[HISS] substitutional nitrogen impurity (N_O) in amorphous InGaZnO4, first shell of the O site before the defect is introduced: Ga at 1.91 Å, In at 2.14, 2.26 and 2.33 Å (remark: a learned potential made the glass; not checked against measurements, and a related check on crystals missed; one site in one model): (+/-) CTL below the CBM = 1.58 eV, (+/-) CTL above the VBM = 1.85 eV
[rev-vdW-DF2] gaseous Al(C19H36N3)Cl2 (C19H36N3 has SMILES CC(C)N(C(=NC1CCCCC1)[N-]C1CCCCC1)C(C)C), from the crystal with space group C2/c, 2 formula units per primitive cell: permanent dipole moment = 7.56 D, mean Al-Cl bond length = 2.130 Å, mean Al-N bond length = 1.900 Å
[HSE06-D3//r2SCAN+rVV10] O2 on amorphous SiO2 bearing 2.1 nm⁻² –OSi(CH3)3 and 2.1 nm⁻² OH, coverage 0.69 per nm², reacted: CH3O2 (with CH3 from the surface, on Si) (remark: not checked against measurements; one small patch, and a learned potential made the glass; the surface is metastable, as it has a lower form; other products may be lower): reactive adsorption energy from the gas (negative if exothermic) = -1.67 eV
[r2SCAN-D4/SMD//B3LYP-D4] attack of OH⁻ on Si(OH)3-OHf(OH)3 (a cluster representing hafnium silicate) that breaks the Si–O bond in water, 3 additional explicit H₂O, etchant at 1 mol L⁻¹, associative reaction path (remark: this method missed its lab check; the change with temperature is unreliable; the metal has fewer neighbors than in many solids, so may react far more easily than its film; the metal may hold too few waters; forms with a further bridge, which can be much lower, were left out): per-bond log10 TST rate (rate in s⁻¹) for 1 M etchant at T = 80 °C = 0.7
[r2SCAN on r2SCAN+rVV10 geometries] adsorbate-free W(110), surface W atom (bonded to 10 W, and to O of the adsorbate; level with the adsorbate-free surface's top heavy atom; one of 2 alike) beside reacted MoOCl4 (split into Cl2Mo (on W), O (on W) and 2 × Cl (on W)), coverage 0.88 × 10¹⁴ cm⁻² (remark: other products may be lower): Bader charge on W in the ground state = 0.32 e, Bader charge on core-ionised W, counting the hole's positive charge = -0.23 e, peak-to-peak variation of the initial-state tungsten 4f7/2 shift among like atoms = 0.09 eV
[r2SCAN + defect scattering theory] cubic Au in Fm-3m, cubic, substitutional rhenium impurity (remark: it's magnetic in only some functionals): dρ_0/dc (c → 0) = 9.70 μΩ cm per at.%
[PBE0-D3(BJ)//ωB97X-D3(BJ)] gas-phase dissociative ionization e⁻ + SnMeI → SnMe⁺ + I + 2 e⁻ (remark: not checked against measurements): thermochemical onset at 0 K = 9.63 eV
[r2SCAN+rVV10] SiCl4 on Si(100)-(2×1) with each dimer atom capped by a single Br, adsorbed without dissociation, 0.85/nm²: slab deformation energy = 0.00 eV, E(adsorbate in adsorbed geometry) − E(relaxed free adsorbate) = 0.00 eV, interaction energy between the distorted adsorbate and distorted surface = -0.31 eV, adsorption energy contribution from nonlocal vdW correlation = -0.23 eV, change in zero-point energy upon adsorption = 0.01 eV, highest adsorbate harmonic frequency = 615 cm⁻¹
[rev-vdW-DF2 on r2SCAN+rVV10 geometries] Si22C22O33H66 supercell representing low-k OSG (SiCOH) with one terminal methyl per Si, one CO molecule, site of lowest insertion energy in one supercell, nearest atom of the unperturbed glass 2.43 Å from its center, tightest contact O–H 2.67 Å (remark: not checked against measurements; the glass is a bond-switching model): E_sol (vs. free gas, < 0 if bound) = -0.21 eV
[DFT (r2SCAN)] Mo-site Al in amorphous MoN, mean across local environments, one per site (remark: not checked against measurements; a learned potential made the glass; some hops differ from the host atom's; only 2 sites gave a value; sites were chosen for an easy hop of the host's atom): impurity–vacancy binding energy with a neighboring V_Mo (positive values mean attraction) = 0.40 eV, vacancy-assisted diffusion activation energy measured from the Mo self-diffusion value (difference of migration barriers, less the binding to the vacancy) = -1.01 eV
[r2SCAN molecular dynamics] clean m-HfO2(-111), one impact of a neutral 25 eV Cl atom, incident along the normal, aimed at a point 0.1 Å from the highest Hf atom, on a line that passes 1.69 Å from O at the top and 0.10 Å from Hf 0.9 Å below the top, slab at 0 K (remark: one trajectory, not a mean): end-of-run kinetic energy of the non-escaping atoms at t = 163 fs = 4.87 eV, potential-energy increase ΔEp in the final frame, at 163 fs = 9.53 eV, time-integrated power lost through damping to the surrounding solid at the end of the 163 fs trajectory = 0.52 eV
[DFT-LDA] polar o-ZrO2 with 6.25% of the cations replaced by Ge, (111) layer strained biaxially by +2%, random alloy modelled by a single Zr30Ge2O64 SQS, no domain walls, long axis as 1 and polarization direction as 3, fluorite taken as the nonpolar reference (remark: not checked against measurements): elastic stiffness coefficient c44 (Voigt notation) = 73 GPa, elastic stiffness coefficient c55 (Voigt notation) = 38 GPa, elastic stiffness coefficient c66 (Voigt notation) = 86 GPa